B2 CoAl (space group Pm-3m), +3% biaxial strain in the (111) plane, other dimensions held by DFT-r2SCAN => lowest zone-center optical phonon frequency (negative if imaginary) 299.0 cm⁻¹
Ta$_{2}$TiMo$_{3}$ (space group P4/mmm) by DFT-PBEsol => lowest zone-center optical phonon frequency (negative if imaginary) 63.23 cm⁻¹, phonon contribution to the basal-plane electrical resistivity at 300 K 11.26 μΩ·cm, phonon-limited resistivity along the c axis at 300 K 12.63 μΩ·cm, e-ph coupling constant 0.650, electron mean free path at 300 K 5.581 nm
V4Cr (space group R-3m) by DFT-PBEsol => lowest zone-center optical phonon frequency (negative if imaginary) 221.4 cm⁻¹
In$_{2}$Al$_{2}$PAs$_{3}$ (space group Cm) by DFT-PBEsol => lowest zone-center optical phonon frequency (negative if imaginary) 41.43 cm⁻¹